First-principles data

crystal  system  method  distance from the phosphorus centre to a ligand chlorine atom [Å]  distance between P and Br [Å]  Br–P–Cl angle [°]  angle Cl-P-Cl [°]
gaseous PCl2Br  name: bromodichlorophosphine  ωB97X-D3(BJ)  2.039  2.209  100  100